Computed values

With r²SCAN, we obtain for the Σ7 (41-50) twin boundary in WC-type TaN (remark: a lower structure may exist) a maximum interstitial hole radius (hole center to nearest nucleus) of 2.15 Å.

Calculations on polar orthorhombic (Pca21) ZrO2 with Al on 12.5% of the cation sites, Ti on 6.25% of the cation sites and compensating vacancies on 3.12% of the O sites (stress-free, one quasi-random Zr26Al4Ti2O62 cell, single domain, axis 1 the long one and 3 along the polarization as counted from fluorite) with PBEsol (remark: not checked against measurements; uncertain, as one strain is very soft) yield a piezoelectric charge coefficient (d33) of -5.2 pm/V, a piezoelectric charge coefficient (d31) of -4.6 pm/V, a piezoelectric charge coefficient (d32) of -0.4 pm/V, a piezoelectric charge coefficient (d15) of -7.6 pm/V and a piezoelectric charge coefficient (d24) of 6.0 pm/V.

With ωB97M-V/SMD//B3LYP-D4 with 12 explicit outer waters plus a DLPNO-CCSD(T) correction found without them, we obtain for the ionic dissociation of C4H7NO4 in liquid H2O yielding C4H6NO4⁻ + H⁺ (ligand, in any protonation state: L-aspartate) (remark: the method's mean absolute error on like measurements is 1.0 log units) a pK_a at 25 °C of 4.4.

With HSE06 on r²SCAN geometries, we obtain for an O atom (neighbours In at 2.15 Å (which has 5 O), In at 2.16 Å (6 O), In at 2.31 Å (6 O), In at 2.37 Å (5 O); 2.53 Å from the defect) at interstitial H (charge -1; as H on metal; nearest metals In at 1.9 Å, In at 2.0 Å, In at 2.9 Å, In at 3.0 Å and In at 3.2 Å) in In2O3 (amorphous) (remark: such values missed their lab check; a learned potential made the glass; usually not the lowest form at this charge) a ¹⁷O quadrupole coupling C_Q (eQV_zz/h) of 3.38 MHz and an asymmetry ηQ of the quadrupole coupling tensor of 0.28.

Calculations on the reaction SiH3* → SiH* + H2(g) (elimination from an adsorbed fragment; the group's H leaves with one of its own H atoms) at the two atoms of one dimer (Ge-SiH3 and Ge-H) on otherwise hydrogen-terminated Si(001) 2x1 surface (2.36 nm² simulation cell) with r²SCAN+rVV10 (remark: not checked against measurements) yield an activation energy of 2.15 eV.

Calculations on the reaction O-H* + Ru(acac)3 → O-Ru(acac)2* + Hacac (Ru(acac)3 = tris(acetylacetonato)ruthenium) at a full inhibitor layer of acetic acid (bound by AcOH + OH* → C2H3O2* + H2O; 3.4 per nm²) on amorphous SiO2 with 4.1 OH per nm² (1.45 nm² cell) with r²SCAN+rVV10 (remark: an unconfirmed saddle; one patch of a glass that a learned potential made; the slab has a lower form) yield a shorter active H-O distance in the transition state of 1.17 Å, a transition-state H-O distance of the reacting pairs, longer of the two of 1.23 Å, a smallest of 3 reacting Ru–O interatomic distances at the saddle point of 2.04 Å and a transition-state Ru···O separation, maximum of 3 reacting pairs of 3.24 Å.

Calculations on the reaction MoCl5 → MoCl4* + Cl* at a full inhibitor layer of pyridine (bound by pyridine → C5H4N* + H*; 3.8 per nm²), less one molecule per cell, on bare C54-TiSi2(001) (1.57 nm² cell) with r²SCAN+rVV10 (remark: the inhibitors move aside, over an unknown barrier; the slab has a lower form) yield a Bader charge on the reacting Mo atom in the transition state of 1.41 e and a Bader charge on the reacting Cl atom in the transition state of -0.63 e.

With TASK on r²SCAN geometries, we obtain for Si3Ge (P-4m2) at a substitutional C doping level of 1.5×10²¹/cm³ (4.17% of Si positions) (ordered alloy, periodic array of neutral dopants, site beside 4 Si, at the undoped r2SCAN lattice, site symmetry -42m, no spin-orbit coupling) (remark: not checked against measurements; another form is close in energy, and other methods may prefer it) an energy of the conduction valley at 0.33 of the way from Γ to Z relative to the band edge (undoped host) of 0.254 eV and a change on doping in the energy of the conduction valley at 0.33 of the way from Γ to Z relative to the band edge of 0.073 eV.

Calculations on a Ru atom (in O2Ru; bonded to 2 O, and to 2 Ru of the surface) of reacted RuO4 (split into O2Ru (on Ru) and 2 × O (on Ru)) on clean Ru(0001) surface (surface concentration Γ = 0.99 nm⁻²) with r²SCAN+rVV10 (remark: other products may be lower) yield a shortest Ru–O bond length of 1.67 Å, a maximum Ru–O bond length of 1.80 Å, an adsorbate–surface Ru–Ru bond length of 2.50 Å and a vertical position with respect to the top non-H surface atom prior to adsorption of 2.2 Å.

Calculations on Sc_Al–V_N complex at the 180° (21-30) domain wall in wurtzite AlN (IDB* structure, kink-kink separation 2.5 cells, kink-mediated wall motion using the existing kinks, charge q = +1, defect at (0.333, 0.667, 0) + (0.333, 0.667, 0.5) in nonpolar-parent fractional coordinates, areal density 1/(82 Å²) on the wall) with r²SCAN+rVV10 (remark: not checked against measurements; uncorrected for its images' field, which can attract the wall) yield an energy barrier for the domain wall to step through the defect in the easier direction of 0.591 eV, an energy barrier for the domain wall to step through the defect in the harder direction of 0.610 eV, an overall migration barrier of the domain wall past the defect in the easier direction of 1.248 eV and a highest overall energy barrier for domain-wall motion past the defect in the harder direction of 1.588 eV.

Calculations on vacancy-mediated silicon diffusion in iridium (Ir) in Fm-3m, No. 225 (substituting for Ir, as a complex with a vacant Ir site) with RPBE on r²SCAN geometries (remark: not checked against measurements) yield a migration energy for three-dimensional diffusion of 1.56 eV, a highest saddle-point energy for solute jumps, relative to the most stable solute–vacancy pair of 0.09 eV and a solute–vacancy binding enthalpy at 0 K (positive when the pair is bound) of 0.14 eV.

With r²SCAN, we obtain for F on O's site in amorphous In-Ga-Zn oxide (In:Ga:Zn = 4:1:1) (mean over sites) (remark: a learned potential made the glass; not checked against measurements; the sites that gave a value needn't be typical) a reaction energy Er for occupying the vacant O site from ½F2 (charge state going from 0 to +1, electron chemical potential at the CBM, negative if downhill) of -5.11 eV and a reaction energy Er for occupying the vacant O site from ½F2 (charge state going from +2 to +1, electron chemical potential at the CBM, negative if downhill) of -4.05 eV.